DFT results

[r²SCAN] Rh7Pd (space group Fm-3m), point defect Ag_Pd, 1 in 4: DOS near EF (about ±0.4 eV) = 1.478 states/eV per atom
[MS0] GaAl5 (11-20) surface (space group P-6m2), 8.5 Å film (remark: doubtful): DOS near EF (about ±0.2 eV) = 0.354 states/eV per atom
[r²SCAN] V3W3Mo2 (100) surface (space group Immm), 4.6 Å film: work function = 4.21 eV
[GGA-PBEsol] Ba3SrIr2O9 (space group P-3m1): formation energy from the elements = -1.95 eV/atom